Simulation summary

Tb2CuAl (110) surface (#123); DFT-r2SCAN; work function: 3.35 eV
Lu2CoGa4Ge2 (001) surface (#139), spin polarization neglected; DFT-r2SCAN; work function: 3.48 eV
AlB2-type manganese diboride (10-11) surface; DFT-r2SCAN; work function: 4.80 eV [experiment: MnB2 (P6/mmm): work function = 4.14 eV (thermionic emission)]
Sr2TaO4 (001) surface (#139); DFT-r2SCAN; work function: 2.60 eV
LiAu2Si (201) surface (#62); DFT-r2SCAN; work function: 4.51 eV
Sc2TiN (001) surface (#71); r2SCAN+rVV10; work function: 3.25 eV
YCo9Si4 (110) surface (#140); DFT-r2SCAN; work function: 4.02 eV
Lu2MnCo2 (112) surface (#71); DFT-r2SCAN; work function: 3.64 eV
Ti2Mo3Si3 (231) surface (#87); DFT-r2SCAN; work function: 4.25 eV
high-pressure monoclinic niobium trisulphide (10-1) surface; r2SCAN+D4; work function: 5.06 eV
Ti6C3O2 (C2/m), (001) surface; DFT-r2SCAN; work function: 4.20 eV
YHf3O (211) surface (#221); DFT-r2SCAN; work function: 3.49 eV
La2Pt3Ge (R-3m), (01-15) surface; DFT-r2SCAN; work function: 2.77 eV
Ca2Pd3 (103) surface (#71); DFT-r2SCAN; work function: 3.18 eV
ZrAu3 (100) surface (#59); DFT-PBEsol; work function: 4.72 eV
LaGaSn (Cmcm), (010) surface; r2SCAN+rVV10; work function: 2.70 eV
CaCu2Ge2 (103) surface (#139); DFT-r2SCAN; work function: 3.97 eV
Pb5Bi3 (I4/mcm), (103) surface; r2SCAN+rVV10; work function: 3.96 eV
NbV2C2 (0001) surface (#166); DFT-r2SCAN; work function: 4.44 eV
YRuIn5 (101) surface (#123); DFT-r2SCAN; work function: 3.48 eV
Y3Zn2Al (01-11) surface (#164); r2SCAN+rVV10; work function: 3.38 eV
NaPt3B (10-12) surface (#191); DFT-PBEsol; work function: 4.44 eV
PdIn2 (331) surface (#225); r2SCAN+rVV10; work function: 4.34 eV
Ti3Tc (013) surface (#71); DFT-r2SCAN; work function: 3.66 eV